DFT results

We ran DFT-PBEsol on ScInGaAlO6 (R3) (remark: doubtful) and found that its hole effective mass mh* harmonically averaged over directions is 3.007 m_0.
We ran DFT-PBEsol on monoclinic GeC3Si4O16 (C2) (remark: doubtful) and found that its hole effective mass mh* harmonically averaged over directions is 5.896 m_0.
When BaSrZr2O6 (R3m) is calculated with PBEsol+U, the hole effective mass mh* harmonically averaged over directions is 1.242 m_0.
When triclinic ordered Cd0.75Zn0.125Hg0.125Se (P1) is calculated with DFT-r2SCAN, the hole effective mass mh* harmonically averaged over directions is 0.226 m_0 and the Cd3ZnSe4–Cd3HgSe4 mixing energy (Pc endmembers as reference) is -0.574 meV per atom.
We ran rSCAN on trigonal ordered Hg0.5Zn0.5Se0.5Te0.5 (P3m1) (remark: doubtful: the gap is so narrow that the bands may be inverted) and found that its hole effective mass mh* harmonically averaged over directions is 0.103 m_0.
When Al7P3Sb3As (P1) is calculated with DFT-PBE, the hole effective mass mh* harmonically averaged over directions is 0.304 m_0 and the Al7P3As4–Al7P3Sb4 mixing energy (C2 endmembers as reference) is 4.834 meV per atom.
When hexagonal ordered InSe0.5S0.5 (P63mc) is calculated with DFT-r2SCAN, the hole effective mass mh* harmonically averaged over directions is 0.299 m_0.
When orthorhombic HfSi3O8 (Immm) is calculated with LAK, the hole effective mass mh* harmonically averaged over directions is 1.583 m_0.
When rhombohedral Li2NbBiO6 (R-3) is calculated with DFT-r2SCAN, the hole effective mass mh* harmonically averaged over directions is 2.210 m_0.
When orthorhombic ordered InCl0.5Br0.5 (Amm2) is calculated with GLLB-SC, the hole effective mass mh* harmonically averaged over directions is 0.356 m_0.
We ran DFT-PBEsol on monoclinic InAlO3 (Cm) (remark: doubtful) and found that its hole effective mass mh* harmonically averaged over directions is 2.696 m_0.
We ran optB86b-vdW on orthorhombic ordered TlSe0.75S0.25 (Fmm2) (remark: doubtful: the gap is so narrow that the bands may be inverted) and found that its hole effective mass mh* harmonically averaged over directions is 0.490 m_0.
When monoclinic ordered MoTe0.5S1.5 (Cm) is calculated with PBE+D3(BJ), the hole effective mass mh* harmonically averaged over directions is 0.912 m_0.
We ran DFT-PBE on monoclinic ordered ZnSi0.5Ge0.5N2 (Pc) and found that its hole effective mass mh* harmonically averaged over directions is 1.065 m_0.
When rhombohedral WSSe (R3m) is calculated with PBE+D3(BJ), the hole effective mass mh* harmonically averaged over directions is 0.712 m_0.
We ran revPBE+D3(BJ) on a sheet of monoclinic InTeI (P21/c) (2 layers) and found that its hole effective mass mh* harmonically averaged over directions is 1.009 m_0.